DFT results

N substituting for O in rutile SnO₂ (P4₂/mnm) was studied in HSE06 (remark: this charge state isn't settled), where its closest nitrogen–oxygen distance, charge state +5 equals 1.21 angstrom and its off-center displacement of N (charge state +5) equals 1.19 angstrom.